{"formula": "IrAgZn2", "sg": "P4/mmm, no. 123", "xc": "r²SCAN", "states at the Fermi level [per eV per atom]": 0.26}
{"formula": "La2Pd3AgGa4", "sg": "P-4m2", "xc": "r²SCAN", "states at the Fermi level [per eV per atom]": 0.63}
{"formula": "WNi2", "sg": "Immm, no. 71", "xc": "r²SCAN", "states at the Fermi level [per eV per atom]": 0.58}
{"formula": "Au3In3Sb", "sg": "R-3, no. 148", "xc": "r²SCAN", "states at the Fermi level [per eV per atom]": 0.36}
{"formula": "CoRh2Pd", "sg": "R3m", "xc": "r²SCAN", "states at the Fermi level [per eV per atom]": 0.96}
{"formula": "ordered AuIn1.5Ga4.5", "sg": "Immm, no. 71", "xc": "r²SCAN", "states at the Fermi level [per eV per atom]": 0.34}
{"formula": "Ni21Ga2B6", "sg": "Fm-3m, no. 225", "xc": "r²SCAN", "states at the Fermi level [per eV per atom]": 0.53}
{"formula": "La2RhGa2", "sg": "C2/m, no. 12", "xc": "r²SCAN", "states at the Fermi level [per eV per atom]": 0.73}